Calculated properties

We ran LAK on r2SCAN geometries on an O atom (bonded to 2 In and 2 Zn at 1.93 to 2.30 Å) in amorphous In-Zn-O with In:Zn = 1:5 (melt-quench model no. 6, without defects) (remark: such values missed their lab check; a learned potential made the glass) and found that its ¹⁷O quadrupole coupling C_Q (eQV_zz/h) is -2.40 MHz.

We ran harmonic transition-state theory on RPBE//rev-vdW-DF2 on the reaction CH3CHCH2* → CH2CHCH2* + H* on Ir(100) and found that its log10 of the forward rate constant in s⁻¹ at 200 °C is 8.5, its log10 of the forward rate constant in s⁻¹ at 300 °C is 9.2, its log10 of the forward rate constant in s⁻¹ at 400 °C is 9.6, its log10 of the reverse rate constant in s⁻¹ at 300 °C, per site at unit coverages is 5.5 and its log10 of the reactive sticking coefficient at 300 °C is -2.6.

When interstitial Hf at the 30° Shockley partial in Si [Fd-3m] (Burgers vector 1/6⟨112⟩, line along ⟨110⟩, glide plane (111), core structure: glide set, with its core atoms paired along the line, one defect per 15.4 Å of line) is calculated with r2SCAN, the shortest interatomic distance from Hf in the bulk crystal (charge state +1) is 2.51 Å, the Löwdin partial charge of Hf in the bulk for the +1 charge state is 0.06 e and the m_Hirshfeld(Hf) in the bulk, q = +1 is 0.80 μB.

We ran r2SCAN on Cu solute atom at the [1-10]-axis Σ3 symmetric tilt CSL boundary on the (112) plane of bcc Ta (replacing the least crowded tantalum atom, one solute atom for every 0.80 nm²) (remark: this method missed its lab check) and found that its impurity segregation energy with respect to the substitutional position in bulk Ta (negative = attractive) is -0.04 eV.

We ran r2SCAN ΔSCF on r2SCAN+rVV10 geometries on a C atom (in C2H6ClSi; bonded to 3 H and Si; one of 2 alike) of reacted SiMe2Cl2 (split into C2H6ClSi (on Ti) and Cl (on Ti)) on bare TiN(100) (coverage 0.86 per nm²) (remark: not checked against measurements; other products may be lower; the hole is probably overscreened in this small cell) and found that its core-level C 1s binding-energy shift (relative to C bonded to 3 H and Si in gaseous SiMe2Cl2, after adding the adsorbate-free surface's work function) is -3.45 eV and its final-state (screening) part of the C 1s shift (relative to C bonded to 3 H and Si in gaseous SiMe2Cl2, after adding the adsorbate-free surface's work function) is -1.79 eV.

We ran B3LYP-D4/C-PCM on the first transition state in the aqueous cleavage of the Si-N bond of SiCl(OH)2-NHSiH3 (a cluster model of nitride with leftover Cl) by OH⁻ with N(CH3)4⁺ (3 further explicit waters, etchant at 1 mol/L, its parts already together, associative path; at this point: Si-O forms and H transfer) and found that its Si–N distance to the leaving group is 1.704 Å, its imag. freq. (abs. value) is 130 cm^-1, its internuclear distance of the nascent Si–O bond is 2.666 Å and its bond angle between the attacking and departing groups is 82 °.

We ran ωB97M-V/C-PCM//B3LYP-D4 on In-As bond oxidation in an aqueous medium with H2O2 as the oxidizing agent (InAs represented by an In(OH)2(H2O)-AsH2 cluster) (explicit solvation by 3 extra waters, 1 molar etchant, oxidation in more than one elementary step) (remark: this method missed its lab check; probably too high, as this functional overestimates saddles with a long O-O bond; the metal has fewer neighbors than in many solids, so may react far more easily than its film; the metal may hold too few waters; ωB97M-V's barriers on metals are below measured ones) and found that its Gibbs free energy barrier at 25 °C (largest rise from the reactants or any preceding minimum) is 124.3 kJ mol⁻¹ and its log10 of the Eyring rate constant per bond (s⁻¹) at 25 °C and 1 M etchant is -9.0.

When H interstitial in amorphous In-Zn-O (In:Zn = 1:2) is calculated with DD-PBE0 (remark: a learned potential made the glass; the activation energy is too high, to judge by measurements), the sample-to-sample σ of the long-range E_m referenced to the deepest site, q = +1 is 0.15 eV.

When N incorporated on the O sublattice (N(O)) in MgO [Fm-3m] (net magnetization 1 μB (q = 0), 0 μB (q = -1)) is calculated with r2SCAN (remark: such values missed their lab check), the luminescence band width at 0 K for capture of an electron by the defect with charge 0 is 0.71 eV.

We ran r2SCAN on Os diffusion via vacancies in TaN [P-62m] (occupying the Ta lattice site, associated with a missing Ta atom) and found that its net atomic charge of Os from Bader analysis, lowest-energy state is 0.20 e, its μ(Os) in the lowest-energy state is 0 μB, its defect relaxation volume in the ground state is -5.1 Å³ and its shortest Os-N distance in the lowest-energy state is 1.99 Å.

When the reaction N-H* + [Cu(iPr-amd)]2 → N-Cu2(iPr-amd)* + HiPr-amd (first ligand exchange; iPr-amd = N,N'-diisopropylacetamidinato) on β-Si3N4(0001) (NH2: 6.0/nm², NH: 6.0/nm²) (A_cell = 1.50 nm²) is calculated with HSE06-D3(BJ)//r2SCAN+rVV10 (remark: r2SCAN+rVV10 missed its lab check on barriers; crowded by its periodic images), the E_a (from the adsorbed state) is 0.87 eV, the ΔE‡ relative to separated reactants is -0.58 eV and the ΔE‡_rev (adsorbed products → TS) is 0.24 eV.

When the gas-phase dissociative ionization e⁻ + Se(NEt2)(OH) → Se(NEt2) + OH⁺ + 2 e⁻ is calculated with CCSD(T)//ωB97X-D3(BJ) (remark: not checked against measurements), the thermochemical threshold at 0 K is 15.54 eV.

When the gas-phase ligand exchange Nb(CH3)3Cl2 + Zn(C2H5)2 → Nb(C2H5)(CH3)3Cl + Zn(C2H5)Cl is calculated with r2SCAN-D4//ωB97X-D3(BJ) (remark: not checked against measurements), the enthalpy of reaction at 298 K is 19.6 kJ mol⁻¹.

When a Ga atom (bonded to 4 O; 3.91 Å from the defect) at interstitial H (charge -1; as H on metal; nearest metals In at 1.8 Å, In at 1.9 Å, Ga at 2.9 Å, Ga at 3.0 Å and Ga at 3.1 Å) in amorphous In-Ga-Zn oxide (In:Ga:Zn = 3:2:1) is calculated with r2SCAN (remark: not checked against measurements; a learned potential made the glass; usually not the lowest form at this charge; includes a lasting rearrangement of the glass; without the cell's charged background, about 0.2 eV higher per unit of positive charge; with the core hole its sign may differ), the Ga 1s binding energy shift in the initial-state approximation, relative to the Ga mean in the pristine film is 0.17 eV and the Ga 1s binding energy shift without final-state effects, relative to the same atom in the absence of the defect is -0.04 eV.

When O on As's site next to Te on As's site in zinc-blende GaAs [F-43m] (charge +1, spin 1/2, about C1 symmetry, nucleus: Ga with 1 O at 1.97 Å, 2 As at 2.44 to 2.48 Å and 1 Te at 2.74 Å, 3.84 Å from the atom with the most spin) is calculated with HSE06 (remark: this charge is never the stable one; the isotropic part lacks core polarization), the principal value of A(⁶⁹Ga) closest to zero is 118 MHz, the gallium-69 hyperfine parameter along the principal axis of second-strongest coupling is 119 MHz and the largest-magnitude principal value of the ⁶⁹Ga hyperfine tensor is 129 MHz.

When the reaction Ru(CO)4* → Ru(CO)3* + CO* on Ru/Si-terminated CsCl-type RuSi(110) precovered with 4.1 I per nm² (slab cell with a surface area of 0.97 nm²) is calculated with harmonic transition-state theory on r2SCAN+rVV10//rev-vdW-DF2 (remark: the same calculation in rev-vdW-DF2 missed its lab check on clean surfaces' barriers; the saddle has no imaginary mode on a rigid slab; the saddle is mainly another motion than the bond's breaking; may be too fast, as any rise to the separated fragments isn't counted), the log10 of the forward rate constant in s⁻¹ at 200 °C is 8.1, the log10 of the forward rate constant in s⁻¹ at 300 °C is 8.8, the log10 of the forward rate constant in s⁻¹ at 400 °C is 9.3 and the log₁₀ of the reaction probability per gas-surface collision at 300 °C, without blocking by the layer is 0.0.

When the reaction H(surface) + 1/2 I2(g) → I(surface) + 1/2 H2(g) on 4H-SiC(000-1)–H (one H per topmost C) after I substitution at 12.2 sites per nm² (0.98 nm² slab cell) is calculated with r2SCAN+rVV10 (remark: this method missed its lab check on metals; a rebuilt layer, which a real surface needn't reach; on the hexagonally stacked one of this polytype's two terraces), the cumulative average reaction energy up to this coverage, starting from zero is 1.69 eV.

We ran r2SCAN on r2SCAN+rVV10 geometries on wurtzite ZnO with N replacing O at the 180° domain wall on (21-30) (IDB* with kinks 2.5 u.c. apart, migration step = shift of the existing kinks, q = -1, A_wall = 89 Å² per defect) (remark: not checked against measurements) and found that its domain-wall propagation barrier in the absence of the defect, at equal wall area is 0.486 eV.

We ran PBEsol ΔSCF on r2SCAN+rVV10 geometries on an N atom (in C5H16NSi2; bonded to H and 2 Si, and to Co of the surface) of reacted SiMe3(NHSiMe3) (split into C5H16NSi2 (on Co) and CH3 (on Co)) on clean Co(0001) (areal coverage of 0.68 per square nanometer) (remark: its lab check passed, but had no case like this; other products may be lower) and found that its N 1s core-level binding energy (CLBE, Fermi-level reference, aligned to one measured peak) is 397.92 eV.

We ran r2SCAN on S on As's site next to a vacancy of Ga in CuAu-I ordered InGaAs2 [P-4m2] (In and Ga in alternate (001) planes (the real alloy is mostly random), charge -2, Cs symmetry) and found that its S–Ga bond length at the defect (64-site supercell, single k-point) is 2.364 Å and its net μ_spin is 0 μB.

When reacted AlHMe2 (split into CH3Al (on F) and CH4 (with no bond to the surface)) on fluorinated monoclinic HfO2(-111), with 18.3 F per nm² (coverage 0.76 per nm²) is calculated with r2SCAN on r2SCAN+rVV10 geometries (remark: the surface is metastable, as it has a lower form; other products may be lower), the vacuum level (VL) shift due to the adsorbate, referenced to the adsorbate-free surface is -0.95 eV.

We ran r2SCAN+rVV10 on one Pb atom on free-standing monolayer 1T-PtSe2 with two Se vacancies, one in each face and as close as they can be (at the transition state for passing through) and found that its perpendicular distance from the mid-plane of the sheet is 1.16 Å, its Bader partial charge of lead is 0.77 e, its Hirshfeld moment on Pb is 0.02 μB, its spin moment of the whole cell (N↑ − N↓) is 0.0 μB, its closest Pb–Pt distance is 2.60 Å and its energy required to deform the sheet is 2.28 eV.

We ran LAK on r2SCAN geometries on an In atom (bonded to 6 O; 3.77 Å from the defect) at an O vacancy (charge +2; the missing O was bonded to 2 In and 1 Ga; nearest metals Ga at 1.9 Å, In at 2.5 Å, In at 2.8 Å, In at 3.2 Å and In at 3.6 Å) in amorphous In-Ga-O with In:Ga = 2:1 (remark: such values missed their lab check, which had only other elements; a learned potential made the glass; includes a lasting rearrangement of the glass) and found that its C_Q(¹¹⁵In) is -323 MHz.

When the dissociation of adsorbed Rh(CH2CHCH2)3 to adsorbed Rh(CH2CHCH2)2 and CH2CHCH2 on the Rh(111) surface with CO preadsorbed at a coverage of 7.6 nm⁻² (slab cell with a surface area of 1.57 nm²) is calculated with harmonic transition-state theory on RPBE//rev-vdW-DF2 (remark: the path may rise further; any barrier to entering the layer is left out; only an estimate, as no saddle converged; may be too fast, as any rise to the separated fragments isn't counted), the log₁₀ of the reaction probability per gas-surface collision at 300 °C, without blocking by the layer is -11.5.